Calculated properties

## MoN in P3m1, Zn atom occupying a Mo lattice site (Zn(Mo)), substitution level 1/18
DFT (r2SCAN) results
a-axis length: 2.862 angstrom
unit-cell parameter c: 2.839 angstrom
mean distance between the dopant and its 6 nearest neighbours: 2.236 angstrom
relative variation of the volume per atom: -0.067 %

## La2S3 in C2/m, Bi atom occupying a S lattice site (Bi(S)) (site 2 of 2), doped with 16.7% bismuth
DFT (r2SCAN) results
total spin magnetic moment of the cell: 1 μB
largest local magnetic moment (spin contribution): 0.561 μB

## Co5BSi2(101) in I4/mcm, slab thickness = 5.8 Å
DFT (PBEsol) results
work function φ: 4.86 eV

## Mn3Fe6CoNi5 in Cm
DFT (r2SCAN) results
magnetization M: 2.16 μB per atom

## Sc5HfN6 in C2/m
DFT (PBEsol) results
E_f: -2.11 eV/atom

## InAlTe3(010) in P21/c, slab thickness = 4.1 Å
HSE12+SOC results
VBM depth below vacuum: 5.92 eV

## NaSrAs(110) in F-43m, slab thickness = 10.1 Å
revTPSS results
calculated band gap: 1.07 eV

## Rb3RhF6 in P-1, neutral vacant F site (Va(F)) (site 1 of 3), 30-atom supercell
PBEsol+DMFT results
largest persistent d-electron local moment in the paramagnet: 0.925 μB
largest unscreened (instantaneous) d-shell local moment: 1.099 μB

## Sc5SiSe2S2 in C2/m
PET-MAD-S 1.6 (machine-learned potential) results
shear modulus (VRH average): 57.73 GPa
Hill Young's modulus EH: 141.1 GPa
maximum zone-centre vibrational frequency of the computational cell: 394.7 cm-1
mixing energy relative to Sc5SiSe4 and Sc5SiS4 in the I4/m structure: 10.12 meV/atom
VRH Poisson's ratio: 0.222
isotropic aggregate VP: 6.305 km s⁻¹

## D022 VPd3(100), slab thickness = 3.8 Å
DFT (PBEsol) results
remark: not the ground state
surface energy σ: 2.09 J/m^2

## LaRuSn, film with its surfaces parallel to the (001) planes, film thickness ~10 Å, plane indexed on the ordered lattice, Ce replacing the outermost La atoms
DFT (PBEsol) results
calculated band gap: 0.00 eV

## LaC8 in P6/mmm
HISS+SOC results
calculated band gap: 0.00 eV

## V4CrTe4 in I4/m
BEEF-vdW results
remark: doubtful: the gap is so narrow that the bands may be inverted
electron band mass: 0.98 m_e

## Ti3Pt2PdZn2Al in Amm2
HSE12s results
electronic density of states near the Fermi level (within about 0.4 eV): 0.515 states/eV per atom

## YAl3C3 in P63/mmc, In atom occupying an Al lattice site (In(Al)) (3-fold site), substitution level 1/18
LAK results
calculated largest Eg near the Fermi energy: 0.440 eV
calculated E_LUMO − E_HOMO: 0.440 eV

## Fe8Ga(110) in I4/mmm, slab thickness = 17.9 Å
DFT (r2SCAN) results
electronic density of states near the Fermi level (within about 0.2 eV): 0.616 states/eV per atom
spin polarisation in the vicinity of the Fermi level: -50.62 %
largest local magnetic moment (spin contribution): 2.995 μB

## Cd3Zn2SSe4(11-20) in R3m, slab thickness = 8.3 Å
DFT (PBEsol) results
VBM depth below vacuum: 5.76 eV

## A15 V3Sn
optB88-vdW results
electronic density of states near the Fermi level (within about 0.4 eV): 1.426 states/eV per atom

## BaCu2Se2(11-20) in P-3m1, slab thickness = 10.4 Å
DFT (PBEsol) results
VBM depth below vacuum: 3.40 eV

## BaCaZn2Ga2 in P-3m1, Cd atom occupying a Ga lattice site (Cd(Ga)), substitution level 1/8
DFT (r2SCAN) results
electronic density of states near the Fermi level (within about 0.4 eV): 0.470 states/eV per atom

## VPt12Pd3 in P4/mmm
rev-vdW-DF2 results
electronic density of states near the Fermi level (within about 0.4 eV): 1.350 states/eV per atom

## tetragonal AgGaS2, Na atom occupying a Ga lattice site (Na(Ga)), substitution level 1/10
DFT (r2SCAN) results
ΔE_sub: 2.03 eV

## ZrRuAl(10-10) in P-62m, slab thickness = 8.4 Å
DFT (r2SCAN) results
surface energy σ: 1.82 J/m^2

## Hf4PtSe6Te4 in P3m1, P substituting for Te (site 4 of 4), 8.33% P
HSE06+D3(BJ) results
electronic density of states near the Fermi level (within about 0.4 eV): 0.127 states/eV per atom